Q: What does DFT (r2SCAN) give for the (1 0 1) surface plane of triclinic Al6TeO12 (P-1, No. 2) (remark: may be polar)?
A: The surface energy γ is 1.67 J m-2.

Task: estimate the DFT (r2SCAN) result for the (0 0 1) surface plane of orthorhombic CoPtSi (Pnma, No. 62).
Answer: surface energy γ 1.85 J m-2

Q: What does DFT (r2SCAN) give for the (0 0 1) surface plane of tetragonal Zr3SnO8 (I-42m, No. 121)?
A: The surface energy γ is 1.29 J m-2.

Q: What does DFT (r2SCAN) give for the (01-15) surface plane of rhombohedral Sc4Ru5In (R-3m, No. 166)?
A: The surface energy γ is 1.83 J m-2.